Calculated properties

1. cubic intermetallic TaMn2Ga in Fm-3m, point defect Nb_Ta, 1/8 substitution: SCAN+rVV10 (remark: doubtful: it includes the strain energy of another functional's geometry) ΔE_sub -0.15 eV
2. monoclinic K2TiS3 (potassium titanium sulfide) in C2/c, point defect Sc_Ti, 1/4 substitution: r²SCAN computed largest gap near EF 1.285 eV, computed HOMO-LUMO gap 0.000 eV
3. Cu6Ag4ZnCd in Amm2: r²SCAN Cd–neighbour distance averaged over the 12 closest atoms 2.745 Å
4. ZnCrPO5 in P-1, neutral Li interstitial, 32-atom cell: PBEsol+DMFT largest long-lived d-shell local moment in the paramagnetic state 3.858 μ_B, maximum short-time (τ = 0) d-shell moment 3.922 μ_B
5. (10-10)-oriented rhombohedral K2HF surface in R-3m, 6.7 Å thick: r²SCAN electron affinity (EA) 1.02 eV
6. (1 0 1)-oriented tetragonal intermetallic Ti5AlPb2 surface in I4/mcm, 6.9 Å thick: HISS work function Φ 3.74 eV
7. tetragonal intermetallic Ag2Cu7 in I4/mmm: r²SCAN+SOC density of states within about 0.2 eV of the Fermi energy 0.287 states/eV per atom
8. monoclinic ZnBi2O4 (zinc bismuth oxide) in C2/m, (0 1 0) facet, 5.1 Å thick: BEEF-vdW computed lowest direct band-gap energy E_dir 2.006 eV
9. triclinic In3Bi3Se3S5 in P1: LDA (remark: doubtful: it includes the strain energy of another functional's geometry) formation energy -0.46 eV atom⁻¹
10. trigonal ZrSn2Se6 (zirconium tin selenide) in P-31m: LDA (remark: doubtful: it includes the strain energy of another functional's geometry) formation energy -0.58 eV atom⁻¹
11. hexagonal YPd2Sb (yttrium palladium antimonide) in P63/mmc, (10-10) facet, 11.7 Å thick: optB88-vdW (remark: doubtful: it includes the strain energy of another functional's geometry) E_surf 1.48 J m-2
12. (0 0 1)-oriented tetragonal intermetallic ZrIr2 surface in I41/amd, 18.5 Å thick: HSE06 work function Φ 4.61 eV
13. monoclinic K2BaCd2Te4 (potassium barium cadmium telluride) in C2/m, (0 1 0) facet, 4.6 Å thick: PBEsol E_surf 0.28 J m-2
14. tetragonal intermetallic BaAgSn in P4/nmm, point defect V_Ba^{0}, 24-site supercell, all Δμ = 0 relative to the elemental phases: TPSS (remark: doubtful: it includes the strain energy of another functional's geometry) defect formation enthalpy ΔHf 2.82 eV
15. cotunnite-type MnF2 in Pnma, (001) surface, 6.9 Å film: HSE06 (remark: not the ground state) ionization potential (IP) 7.49 eV
16. monoclinic Hf2Zr5NbN8 (hafnium zirconium niobium nitride) in P2/m, point defect Bi_Hf, 1/4 substitution: r²SCAN lattice parameter along the a axis 6.520 Å, b 4.580 Å, cell parameter along the c axis 7.267 Å, mean dopant–neighbour distance over the 6 closest atoms 2.401 Å, volume change per atom 2.683 %